Relaxed structures from a DFT study of N2O adsorbed on Mo(110) precovered with 1.8 CH2CHCHCH2 per nm²

They can include metastable forms and reference structures, such as a clean host or a free molecule. Learned potentials proposed many of the starting structures, and made any amorphous part.

A slab (C8H12Mo64N2O), relaxed in rev-vdW-DF2 with the first 32 atoms held:
87
Lattice="10.9074 0 0 -3.6358 10.2836 0 0 0 22.5" pbc="T T F"
Mo 0 0 6
Mo 2.727 0 6
Mo 5.454 0 6
Mo 8.181 0 6
Mo -0.909 2.571 6
Mo 1.818 2.571 6
Mo 4.545 2.571 6
Mo 7.272 2.571 6
Mo -1.818 5.142 6
Mo 0.909 5.142 6
Mo 3.636 5.142 6
Mo 6.363 5.142 6
Mo -2.727 7.713 6
Mo 0 7.713 6
Mo 2.727 7.713 6
Mo 5.454 7.713 6
Mo 0.909 1.285 8.226
Mo 3.636 1.285 8.226
Mo 6.363 1.285 8.226
Mo 9.089 1.285 8.226
Mo 0 3.856 8.226
Mo 2.727 3.856 8.226
Mo 5.454 3.856 8.226
Mo 8.181 3.856 8.226
Mo -0.909 6.427 8.226
Mo 1.818 6.427 8.226
Mo 4.545 6.427 8.226
Mo 7.272 6.427 8.226
Mo -1.818 8.998 8.226
Mo 0.909 8.998 8.226
Mo 3.636 8.998 8.226
Mo 6.363 8.998 8.226
Mo 1.821 2.566 10.442
Mo 7.251 2.584 10.427
Mo 6.378 5.123 10.445
Mo -0.002 7.695 10.446
Mo -0.003 0.005 10.466
Mo 8.201 0.006 10.488
Mo 4.554 2.579 10.458
Mo 9.985 2.585 10.466
Mo -1.81 5.13 10.478
Mo 0.947 5.141 10.465
Mo 3.642 5.13 10.453
Mo 2.716 7.711 10.453
Mo 5.456 7.713 10.472
Mo 8.156 7.726 10.481
Mo -0.905 10.275 10.477
Mo 1.822 10.275 10.473
Mo 4.581 6.411 12.542
Mo 6.327 1.248 12.614
Mo 0.862 1.253 12.621
Mo 8.964 1.325 12.571
Mo 5.442 3.824 12.644
Mo -0.869 6.464 12.57
Mo 1.807 6.459 12.589
Mo -1.756 8.915 12.573
Mo 0.941 9.003 12.644
Mo 3.553 1.264 12.683
Mo 0.096 3.825 12.659
Mo 2.805 3.867 12.686
Mo 8.148 3.911 12.707
Mo 7.29 6.428 12.65
Mo 3.67 8.923 12.682
Mo 6.361 9.001 12.879
O 10.347 0.616 13.858
N 9.449 3.74 14.252
C 4.799 0.53 14.466
C 3.905 7.478 14.515
H 4.501 6.527 14.648
C 4.042 3.687 14.65
H 6.858 6.586 14.746
C 7.125 7.685 14.707
H 5.757 1.052 14.759
H 5.141 3.488 14.795
H 1.232 9.743 14.796
C 3.55 1.139 14.921
C 3.196 2.518 14.862
N -0.451 3.676 14.875
C 4.726 8.644 14.862
H 2.963 7.37 15.074
C 6.135 8.637 15.115
H 2.19 2.728 15.248
H 8.111 7.855 15.156
H 3.753 4.558 15.251
H 4.213 9.503 15.313
H 2.801 0.469 15.351
H 6.505 9.509 15.658

A slab (C8H12Mo64N2O), relaxed in rev-vdW-DF2 with the first 32 atoms held:
87
Lattice="10.9074 0 0 -3.6358 10.2836 0 0 0 22.5" pbc="T T F"
Mo 0 0 6
Mo 2.727 0 6
Mo 5.454 0 6
Mo 8.181 0 6
Mo -0.909 2.571 6
Mo 1.818 2.571 6
Mo 4.545 2.571 6
Mo 7.272 2.571 6
Mo -1.818 5.142 6
Mo 0.909 5.142 6
Mo 3.636 5.142 6
Mo 6.363 5.142 6
Mo -2.727 7.713 6
Mo 0 7.713 6
Mo 2.727 7.713 6
Mo 5.454 7.713 6
Mo 0.909 1.285 8.226
Mo 3.636 1.285 8.226
Mo 6.363 1.285 8.226
Mo 9.089 1.285 8.226
Mo 0 3.856 8.226
Mo 2.727 3.856 8.226
Mo 5.454 3.856 8.226
Mo 8.181 3.856 8.226
Mo -0.909 6.427 8.226
Mo 1.818 6.427 8.226
Mo 4.545 6.427 8.226
Mo 7.272 6.427 8.226
Mo -1.818 8.998 8.226
Mo 0.909 8.998 8.226
Mo 3.636 8.998 8.226
Mo 6.363 8.998 8.226
Mo 0 0.032 10.443
Mo 1.834 2.561 10.432
Mo 6.381 5.147 10.447
Mo 0.009 7.711 10.427
Mo -0.926 10.263 10.418
Mo 8.193 0.026 10.488
Mo -0.91 2.585 10.494
Mo 4.537 2.587 10.46
Mo 7.257 2.583 10.452
Mo 0.918 5.14 10.477
Mo 3.621 5.139 10.457
Mo 9.086 5.144 10.475
Mo 2.719 7.709 10.459
Mo 5.452 7.733 10.473
Mo 8.171 7.714 10.499
Mo 1.827 10.276 10.491
Mo 4.54 6.367 12.508
Mo 0.875 1.206 12.623
Mo 9.024 1.355 12.64
Mo 0.103 3.78 12.649
Mo 5.49 3.853 12.611
Mo 1.807 6.486 12.621
Mo -1.77 8.927 12.553
Mo 0.902 8.987 12.607
Mo 3.612 1.233 12.657
Mo 6.355 1.259 12.664
Mo 2.742 3.755 12.736
Mo 8.13 3.909 12.67
Mo -0.945 6.396 12.678
Mo 7.183 6.536 12.713
Mo 6.309 8.961 12.75
Mo 3.629 9.018 12.792
O 10.42 0.466 13.849
N -1.267 4.913 13.975
N 9.595 3.665 14.305
C 3.372 7.104 14.364
C 4.486 1.305 14.62
C 4.055 3.802 14.6
H 4.18 6.343 14.59
C 0.259 10.24 14.559
C 3.555 2.437 14.734
H 5.178 3.882 14.735
H 2.406 6.701 14.775
C 6.349 7.926 14.756
H 1 9.43 14.779
C 3.756 8.405 14.915
C 5.144 8.783 14.879
H 5.543 1.435 14.955
H 6.213 6.845 14.965
H -0.667 10.07 15.127
H 2.653 2.277 15.338
H 3.595 4.548 15.259
H 7.186 8.323 15.343
H 5.349 9.752 15.337
H 3.084 8.954 15.58

A slab (C8H12Mo64N2O), relaxed in rev-vdW-DF2 with the first 32 atoms held:
87
Lattice="10.9074 0 0 -3.6358 10.2836 0 0 0 22.5" pbc="T T F"
Mo 0 0 6
Mo 2.727 0 6
Mo 5.454 0 6
Mo 8.181 0 6
Mo -0.909 2.571 6
Mo 1.818 2.571 6
Mo 4.545 2.571 6
Mo 7.272 2.571 6
Mo -1.818 5.142 6
Mo 0.909 5.142 6
Mo 3.636 5.142 6
Mo 6.363 5.142 6
Mo -2.727 7.713 6
Mo 0 7.713 6
Mo 2.727 7.713 6
Mo 5.454 7.713 6
Mo 0.909 1.285 8.226
Mo 3.636 1.285 8.226
Mo 6.363 1.285 8.226
Mo 9.089 1.285 8.226
Mo 0 3.856 8.226
Mo 2.727 3.856 8.226
Mo 5.454 3.856 8.226
Mo 8.181 3.856 8.226
Mo -0.909 6.427 8.226
Mo 1.818 6.427 8.226
Mo 4.545 6.427 8.226
Mo 7.272 6.427 8.226
Mo -1.818 8.998 8.226
Mo 0.909 8.998 8.226
Mo 3.636 8.998 8.226
Mo 6.363 8.998 8.226
Mo 10.889 0.007 10.448
Mo 0.951 5.15 10.446
Mo 6.375 5.143 10.447
Mo 0 7.703 10.449
Mo -0.933 10.27 10.419
Mo 4.529 10.272 10.423
Mo 5.446 0.002 10.482
Mo -0.898 2.554 10.48
Mo 1.814 2.563 10.495
Mo 4.535 2.592 10.466
Mo 7.282 2.569 10.48
Mo -1.809 5.124 10.489
Mo 3.636 5.128 10.454
Mo 2.726 7.713 10.453
Mo 5.441 7.699 10.455
Mo 8.167 7.72 10.465
Mo 6.368 1.268 12.621
Mo 9.059 1.348 12.645
Mo 5.479 3.896 12.612
Mo -0.834 6.399 12.583
Mo 1.806 6.437 12.576
Mo 7.339 6.44 12.634
Mo 4.559 6.479 12.578
Mo -1.858 9.001 12.58
Mo 0.934 8.983 12.616
Mo 0.943 1.258 12.738
Mo 3.608 1.257 12.672
Mo 0.002 3.881 12.671
Mo 2.812 3.901 12.725
Mo 8.119 3.965 12.714
Mo 3.622 8.968 12.69
Mo 6.334 9.055 12.651
N 9.43 2.901 13.954
C 7.426 8.094 14.447
C 4.572 1.349 14.609
O 0.334 1.712 14.579
C 4.119 3.837 14.603
C 4.207 7.747 14.601
C 0.363 10.281 14.567
N -0.335 3.033 14.655
H 5.238 3.949 14.744
H 4.798 6.794 14.706
H 7.255 7.011 14.735
C 3.65 2.466 14.769
H -2.456 8.377 14.785
C 5.019 8.935 14.84
H 1.123 9.478 14.763
H 5.657 1.49 14.851
C 6.436 9.064 14.893
H 3.638 4.604 15.224
H 3.294 7.676 15.207
H -0.544 10.113 15.164
H 2.727 2.288 15.333
H 4.492 9.798 15.267
H 6.815 10.003 15.306

A slab (C8H12Mo64N2O), relaxed in rev-vdW-DF2 with the first 32 atoms held:
87
Lattice="10.9074 0 0 -3.6358 10.2836 0 0 0 25" pbc="T T F"
Mo 0 0 6
Mo 2.727 0 6
Mo 5.454 0 6
Mo 8.181 0 6
Mo -0.909 2.571 6
Mo 1.818 2.571 6
Mo 4.545 2.571 6
Mo 7.272 2.571 6
Mo -1.818 5.142 6
Mo 0.909 5.142 6
Mo 3.636 5.142 6
Mo 6.363 5.142 6
Mo -2.727 7.713 6
Mo 0 7.713 6
Mo 2.727 7.713 6
Mo 5.454 7.713 6
Mo 0.909 1.285 8.226
Mo 3.636 1.285 8.226
Mo 6.363 1.285 8.226
Mo 9.089 1.285 8.226
Mo 0 3.856 8.226
Mo 2.727 3.856 8.226
Mo 5.454 3.856 8.226
Mo 8.181 3.856 8.226
Mo -0.909 6.427 8.226
Mo 1.818 6.427 8.226
Mo 4.545 6.427 8.226
Mo 7.272 6.427 8.226
Mo -1.818 8.998 8.226
Mo 0.909 8.998 8.226
Mo 3.636 8.998 8.226
Mo 6.363 8.998 8.226
Mo 2.762 0.008 10.443
Mo 8.209 0.02 10.443
Mo 7.256 2.572 10.449
Mo 1.816 2.572 10.471
Mo 4.549 2.575 10.452
Mo 9.994 2.575 10.484
Mo 0.874 5.145 10.477
Mo 3.629 5.141 10.464
Mo 6.323 5.138 10.46
Mo 9.068 5.139 10.458
Mo -2.708 7.714 10.458
Mo 0.001 7.729 10.454
Mo 2.735 7.694 10.468
Mo 5.452 7.728 10.465
Mo -3.61 10.274 10.478
Mo 1.843 10.276 10.481
Mo 0.897 1.317 12.618
Mo 3.634 1.257 12.592
Mo 6.314 1.301 12.629
Mo 9.147 1.278 12.585
Mo 0.019 3.844 12.639
Mo 2.749 3.807 12.588
Mo 5.438 3.836 12.596
Mo 8.188 3.858 12.635
Mo 1.794 6.399 12.594
Mo 7.166 6.439 12.559
Mo 0.894 8.989 12.644
Mo -0.948 6.383 12.717
Mo -1.835 8.978 12.663
Mo 3.656 9.023 12.678
Mo 6.434 9.044 12.674
Mo 4.459 6.456 12.756
C -1.301 4.82 14.435
C 8.403 6.987 14.444
H 7.448 6.328 14.527
H 8.61 4.284 14.647
C 3.1 6.425 14.606
C -2.816 8.433 14.623
C 2.669 8.927 14.588
C 3.252 10.278 14.572
H 1.975 6.327 14.71
H 6.127 0.795 14.778
C 3.582 7.793 14.77
H 1.581 8.8 14.847
H -0.505 4.236 14.95
C -1.342 6.238 14.862
H 7.037 8.594 14.952
H 7.794 0.16 15.17
H 3.548 5.652 15.243
H -2.169 9.01 15.307
H 4.455 7.959 15.412
H -0.624 6.63 15.588
O 6.103 6.607 17.2
N 7.002 5.915 17.561
N 7.859 5.252 17.901

A slab (C8H12Mo64N2O), relaxed in rev-vdW-DF2 with the first 32 atoms held:
87
Lattice="10.9074 0 0 -3.6358 10.2836 0 0 0 25" pbc="T T F"
Mo 0 0 6
Mo 2.727 0 6
Mo 5.454 0 6
Mo 8.181 0 6
Mo -0.909 2.571 6
Mo 1.818 2.571 6
Mo 4.545 2.571 6
Mo 7.272 2.571 6
Mo -1.818 5.142 6
Mo 0.909 5.142 6
Mo 3.636 5.142 6
Mo 6.363 5.142 6
Mo -2.727 7.713 6
Mo 0 7.713 6
Mo 2.727 7.713 6
Mo 5.454 7.713 6
Mo 0.909 1.285 8.226
Mo 3.636 1.285 8.226
Mo 6.363 1.285 8.226
Mo 9.089 1.285 8.226
Mo 0 3.856 8.226
Mo 2.727 3.856 8.226
Mo 5.454 3.856 8.226
Mo 8.181 3.856 8.226
Mo -0.909 6.427 8.226
Mo 1.818 6.427 8.226
Mo 4.545 6.427 8.226
Mo 7.272 6.427 8.226
Mo -1.818 8.998 8.226
Mo 0.909 8.998 8.226
Mo 3.636 8.998 8.226
Mo 6.363 8.998 8.226
Mo 2.762 0.007 10.443
Mo 8.208 0.02 10.444
Mo 7.256 2.572 10.449
Mo 1.817 2.572 10.47
Mo 4.551 2.574 10.453
Mo 9.995 2.576 10.484
Mo 0.874 5.145 10.476
Mo 3.629 5.141 10.464
Mo 6.323 5.139 10.46
Mo 9.068 5.139 10.457
Mo -2.708 7.714 10.459
Mo 0.001 7.729 10.453
Mo 2.736 7.695 10.469
Mo 5.452 7.728 10.467
Mo -3.611 10.275 10.478
Mo 1.843 10.276 10.481
Mo 0.897 1.317 12.618
Mo 3.634 1.256 12.593
Mo 6.313 1.3 12.631
Mo 9.145 1.279 12.585
Mo 0.02 3.843 12.637
Mo 2.749 3.807 12.587
Mo 5.438 3.836 12.596
Mo 8.189 3.858 12.633
Mo 1.793 6.398 12.594
Mo 7.165 6.438 12.561
Mo 0.892 8.988 12.643
Mo -0.948 6.383 12.714
Mo -1.835 8.978 12.662
Mo 3.654 9.024 12.684
Mo 6.433 9.045 12.674
Mo 4.458 6.456 12.756
C -1.299 4.821 14.434
C 8.409 6.99 14.445
H 7.454 6.332 14.532
H 8.611 4.287 14.645
C 3.094 6.42 14.606
C -2.805 8.436 14.625
C 2.662 8.923 14.594
C 3.244 10.275 14.58
H 1.969 6.325 14.712
H 6.119 0.791 14.782
C 3.578 7.789 14.773
H 1.574 8.792 14.848
H -0.502 4.237 14.947
C -1.338 6.239 14.862
H 7.049 8.602 14.955
H 7.784 0.157 15.182
H 3.54 5.644 15.24
H -2.154 9.009 15.309
H 4.45 7.956 15.417
H -0.618 6.631 15.585
O 1.189 7.538 17.71
N 2.034 8.301 18.059
N 2.839 9.028 18.393

A slab (C8H12Mo64), relaxed in rev-vdW-DF2 with the first 32 atoms held:
84
Lattice="10.9074 0 0 -3.6358 10.2836 0 0 0 22.5" pbc="T T F"
Mo 0 0 6
Mo 2.727 0 6
Mo 5.454 0 6
Mo 8.181 0 6
Mo -0.909 2.571 6
Mo 1.818 2.571 6
Mo 4.545 2.571 6
Mo 7.272 2.571 6
Mo -1.818 5.142 6
Mo 0.909 5.142 6
Mo 3.636 5.142 6
Mo 6.363 5.142 6
Mo -2.727 7.713 6
Mo 0 7.713 6
Mo 2.727 7.713 6
Mo 5.454 7.713 6
Mo 0.909 1.285 8.226
Mo 3.636 1.285 8.226
Mo 6.363 1.285 8.226
Mo 9.089 1.285 8.226
Mo 0 3.856 8.226
Mo 2.727 3.856 8.226
Mo 5.454 3.856 8.226
Mo 8.181 3.856 8.226
Mo -0.909 6.427 8.226
Mo 1.818 6.427 8.226
Mo 4.545 6.427 8.226
Mo 7.272 6.427 8.226
Mo -1.818 8.998 8.226
Mo 0.909 8.998 8.226
Mo 3.636 8.998 8.226
Mo 6.363 8.998 8.226
Mo 0.006 7.701 10.446
Mo -0.915 10.254 10.424
Mo -0.003 0.011 10.457
Mo 8.175 0.019 10.464
Mo 1.811 2.549 10.477
Mo 4.533 2.589 10.475
Mo 7.268 2.577 10.457
Mo 9.988 2.577 10.461
Mo -1.819 5.142 10.467
Mo 0.934 5.129 10.483
Mo 3.63 5.126 10.457
Mo 6.375 5.149 10.45
Mo 2.727 7.715 10.45
Mo 5.444 7.706 10.46
Mo 8.17 7.721 10.473
Mo 1.811 10.281 10.48
Mo 0.86 1.325 12.573
Mo 6.368 1.282 12.64
Mo 9.054 1.351 12.594
Mo 0.005 3.856 12.619
Mo 5.486 3.901 12.595
Mo 8.198 3.885 12.628
Mo -0.858 6.405 12.595
Mo 1.791 6.429 12.587
Mo 7.336 6.439 12.631
Mo 4.552 6.475 12.579
Mo -1.824 8.978 12.583
Mo 0.941 8.976 12.627
Mo 3.612 1.254 12.679
Mo 3.62 8.96 12.697
Mo 6.362 9.055 12.67
Mo 2.792 3.84 12.765
C 7.439 8.097 14.469
C 4.008 0 14.577
C 4.582 1.354 14.598
C 4.147 3.85 14.598
C 4.222 7.755 14.604
H 5.273 3.941 14.709
H 4.816 6.803 14.708
H 7.259 7.015 14.749
C 3.665 2.481 14.77
H -2.443 8.367 14.809
C 5.033 8.945 14.838
H 1.134 9.485 14.778
H 5.667 1.493 14.851
C 6.451 9.07 14.914
H 3.698 4.621 15.237
H 3.31 7.685 15.21
H -0.531 10.117 15.181
H 4.499 9.81 15.252
H 2.783 2.317 15.399
H 6.828 9.993 15.361

A slab (C8H12Mo64N2O), relaxed in rev-vdW-DF2 with the first 32 atoms held:
87
Lattice="10.9074 0 0 -3.6358 10.2836 0 0 0 22.5" pbc="T T F"
Mo 0 0 6
Mo 2.727 0 6
Mo 5.454 0 6
Mo 8.181 0 6
Mo -0.909 2.571 6
Mo 1.818 2.571 6
Mo 4.545 2.571 6
Mo 7.272 2.571 6
Mo -1.818 5.142 6
Mo 0.909 5.142 6
Mo 3.636 5.142 6
Mo 6.363 5.142 6
Mo -2.727 7.713 6
Mo 0 7.713 6
Mo 2.727 7.713 6
Mo 5.454 7.713 6
Mo 0.909 1.285 8.226
Mo 3.636 1.285 8.226
Mo 6.363 1.285 8.226
Mo 9.089 1.285 8.226
Mo 0 3.856 8.226
Mo 2.727 3.856 8.226
Mo 5.454 3.856 8.226
Mo 8.181 3.856 8.226
Mo -0.909 6.427 8.226
Mo 1.818 6.427 8.226
Mo 4.545 6.427 8.226
Mo 7.272 6.427 8.226
Mo -1.818 8.998 8.226
Mo 0.909 8.998 8.226
Mo 3.636 8.998 8.226
Mo 6.363 8.998 8.226
Mo 2.762 0.007 10.444
Mo 8.208 0.021 10.443
Mo 7.255 2.573 10.448
Mo 1.817 2.571 10.471
Mo 4.55 2.575 10.452
Mo 9.994 2.576 10.482
Mo 0.873 5.144 10.476
Mo 3.629 5.143 10.462
Mo 6.323 5.139 10.459
Mo 9.067 5.138 10.457
Mo -2.707 7.714 10.458
Mo 0.001 7.729 10.453
Mo 2.736 7.696 10.469
Mo 5.454 7.729 10.466
Mo -3.611 10.276 10.477
Mo 1.843 10.276 10.479
Mo 0.894 1.317 12.618
Mo 3.636 1.257 12.593
Mo 6.317 1.303 12.624
Mo 9.14 1.279 12.583
Mo 0.02 3.845 12.634
Mo 2.748 3.808 12.583
Mo 5.434 3.839 12.594
Mo 8.189 3.858 12.631
Mo 1.795 6.398 12.595
Mo 7.161 6.437 12.56
Mo 0.896 8.989 12.641
Mo -0.948 6.386 12.71
Mo -1.836 8.977 12.662
Mo 3.657 9.027 12.679
Mo 6.43 9.047 12.673
Mo 4.454 6.453 12.754
C -1.304 4.817 14.43
C 8.408 6.992 14.437
H 7.45 6.335 14.525
C 6.886 0.008 14.571
H 8.606 4.285 14.645
C 3.1 6.437 14.608
C -2.798 8.439 14.622
C 2.668 8.94 14.591
H 1.974 6.338 14.714
H 6.124 0.805 14.78
C 3.58 7.807 14.774
H 1.58 8.816 14.849
H -0.508 4.234 14.944
C -1.341 6.237 14.854
H 7.037 8.604 14.902
H 7.792 0.174 15.169
H 3.549 5.664 15.242
H 4.455 7.974 15.413
H -2.188 8.99 15.358
H -0.621 6.628 15.578
N 3.587 1.095 16.08
N 2.473 1.317 16.145
O 1.305 1.546 16.148
